Computed values

We ran LC-ωPBE on NiNbO$_4$ in I4$_1$md and found that its calculated largest energy gap near the Fermi level is 7.338 eV, its calculated ε(lowest unoccupied) − ε(highest occupied) is 7.338 eV and its maximum site-projected spin moment is 0.942 μB. We ran rVV10 on a free-standing 2D crystal of V$_2$Sn$_2$S$_3$Se$_5$ in Cm (1-layer) and found that its mean density of states in a window of roughly ±0.2 eV centred on E$_F$ is 0.419 states/eV per atom, its spin polarisation near the Fermi level is -11.84 % and its maximum site-projected spin moment is 0.764 μB. When ZnCdSe$_4$ in P2$_1$/c is calculated with MACE-MPA-0 (machine-learned potential), the bulk modulus K is 53 GPa. When the neutral point defect Se$_{Pt}$ in TaPtSe$_2$Te$_2$ in P$\bar{3}$m1 (24-atom simulation cell) is calculated with optPBE-vdW, the mean density of states in a window of roughly ±0.4 eV centred on E$_F$ is 0.392 states/eV per atom. We ran SG4 on a neutral Ag vacancy (next to 6 Ag and 6 Al) in Ag5Al4 in I4/mmm (27-atom cell) and found that its mean density of states in a window of roughly ±0.4 eV centred on E$_F$ is 0.352 states/eV per atom. We ran PET-OMat-S (machine-learned potential) on Mg$_4$Zn$_3$CdS$_8$ in P1 and found that its formation energy per atom is -1.1 eV atom⁻¹. We ran HSE12s on a free-standing 2D crystal of Ge$_4$Se$_3$Te in P2$_1$/m (1-layer) and found that its calculated band-gap energy is 1.5 eV. When the (010) surface of Mg2ZnO3 in Cmmm (12.7 Å film) is calculated with WC, the calculated band-gap energy is 1.8 eV. When the point defect Cd$_{Ca}$ in Sr$_2$CaCu$_2$ in P4/mbm (1/6 substitution) is calculated with N12, the energy of substitution is -0.3 eV. When a neutral V vacancy (site 1 of 4) in V15Rh in Pm-3m (32-atom cell) is calculated with r2SCAN+SOC, the mean density of states in a window of roughly ±0.4 eV centred on E$_F$ is 1.257 states/eV per atom. We ran hybrid DFT (HSE06) on a neutral Al vacancy (site 2 of 4) in Ga2Al4N3P3 in Cm (48-atom cell) and found that its calculated largest energy gap near the Fermi level is 0.865 eV and its calculated ε(lowest unoccupied) − ε(highest occupied) is 0.000 eV. We ran hybrid DFT (HSE06) on Ga$_2$Al$_5$PAs$_6$ in Cm and found that its calculated largest energy gap near the Fermi level is 2.030 eV and its calculated ε(lowest unoccupied) − ε(highest occupied) is 2.030 eV. We ran r2SCAN+D3(BJ)+SOC on the (100) surface of Zr4NbN4 in I4/m (14.1 Å film) and found that its mean density of states in a window of roughly ±0.2 eV centred on E$_F$ is 0.384 states/eV per atom. When FeIr$_2$Ga$_4$ in C2/m is calculated with DFT (PBEsol), the mean density of states in a window of roughly ±0.4 eV centred on E$_F$ is 0.622 states/eV per atom, the spin polarisation near the Fermi level is -51.90 % and the maximum site-projected spin moment is 2.055 μB. When the Sr$_2$RhZn(11$\bar{2}$0) surface in R3m (4.3 Å thick) is calculated with DFT (PBEsol) (remark: doubtful), the WF is 2.8 eV. When the neutral point defect Nb$_{Hf}$ in Hf$_2$TiNbSi$_8$ in C222 (36-site supercell, all Δμ = 0 relative to the elemental phases) is calculated with hybrid DFT (HSE06) (remark: doubtful: it includes the strain energy of another functional's geometry), the formation energy E$_f$ is -0.3 eV. We ran DFT (r2SCAN) on the (100) surface of TiCoGe2 in P4/nmm (9.2 Å film) and found that its mean density of states in a window of roughly ±0.2 eV centred on E$_F$ is 0.574 states/eV per atom. When the neutral point defect Ge$_{Se}$ (site 1 of 8) in SnGeSe$_2$ in Cm (48-site supercell, all Δμ = 0 relative to the elemental phases) is calculated with hybrid DFT (HSE06) (remark: doubtful: it includes the strain energy of another functional's geometry), the formation energy E$_f$ is 1.6 eV. We ran hybrid DFT (HSE06) on the Mg$_2$RhAu(110) surface in P4/mmm (11.4 Å thick) and found that its calculated band-gap energy is 0.0 eV. When Sc$_2$AgGa in P4/mmm is calculated with PET-OMAD-S (machine-learned potential), the shear modulus (VRH average) is 33.63 GPa, the Hill-averaged Young's modulus is 88.77 GPa, the elastic stiffness coefficient c$_{11}$ is 104.1 GPa, the elastic stiffness coefficient c$_{12}$ is 66.37 GPa, the elastic stiffness coefficient c$_{13}$ is 74.60 GPa and the elastic stiffness coefficient c$_{33}$ is 99.91 GPa. We ran DFT (LDA) on a neutral Pd-on-Zr antisite in Zr3Co2PdAl3 in P31m (27-atom cell, from the pure elements) (remark: doubtful: it includes the strain energy of another functional's geometry) and found that its formation energy E$_f$ is 1.4 eV. We ran DFT (LDA) on the neutral point defect Cl$_{i}$ in RhTe$_6$Cl$_3$ in R$\bar{3}$c (40-site supercell, all Δμ = 0 relative to the elemental phases) (remark: doubtful: it includes the strain energy of another functional's geometry) and found that its formation energy E$_f$ is -0.4 eV. We ran DFT (r2SCAN) on the MgTaN$_2$(101) surface in I4$_1$/amd (11.5 Å thick) and found that its E$_{surf}$ is 2.5 J m-2. We ran HISS on the BaAg$_2$SiSe$_2$Te$_2$(110) surface in Fmm2 (14.5 Å thick) and found that its calculated band-gap energy is 2.2 eV.